Simulation summary

* Cu5Zn2Al (I4/mmm), (100) surface, 9.3 Å film: HSE06 hybrid DFT vacuum work function 4.4 eV